Formula  Symmetry  Case  Method  Result
orthorhombic Ba1 La1 Si2  Cmcm  -  r2SCAN meta-GGA  electronic density of states near the Fermi level (within about 0.2 eV) 0.666 states/eV per atom
monoclinic Co1 Fe3  C2/m  Cu substituting for Fe (Cu_Fe) (site 2 of 3), 1 in 24  HSE06 hybrid DFT  electronic density of states near the Fermi level (within about 0.4 eV) 0.325 states/eV per atom; spin polarisation near the Fermi level -40.59 %; total spin magnetic moment of the cell 77.85 μ_B; maximum spin magnetic moment on a single atom 3.051 μ_B
tetragonal Ir1 Mg4 Zn1  I4/mcm  -  DFT-LDA  electronic density of states near the Fermi level (within about 0.4 eV) 0.411 states/eV per atom
monoclinic Cu8 Hf1 In3  Cm  Ag substituting for In (Ag_In) (next to 12 Cu, 3 Hf and 1 In), 1 in 9  r2SCAN meta-GGA  lattice parameter a 8.579 angstrom; cell parameter along the b axis 4.950 angstrom; unit cell dimension c 8.624 angstrom; ⟨d_NN⟩ (dopant site, 16-fold coordination) 2.905 angstrom; volume change per atom -0.747 %
tetragonal Ir8 Ta1  I4/mmm  -  BLYP  computed bandgap 0.0 eV
orthorhombic Co1 Ta1 Te5  Cmcm  sheet, 2 layers  HSE06 hybrid DFT  electronic density of states near the Fermi level (within about 0.2 eV) 0.384 states/eV per atom
tetragonal Au1 Mg1 Sr2  P4/mmm  -  PET-OMat-S (machine-learned potential)  lowest optical phonon frequency at Γ (imaginary shown as negative) 64.63 cm⁻¹
CsCl-type YIn  -  Zr substituting for Y (Zr_Y), 1 in 16  DFT (PBEsol)  electronic density of states near the Fermi level (within about 0.4 eV) 0.622 states/eV per atom